Computed values

With MACE-MPA-0 (machine-learned potential), we obtain for YCdAsO (space group P4/nmm) a lowest zone-center optical phonon frequency (negative if imaginary) of 23.30 cm^-1.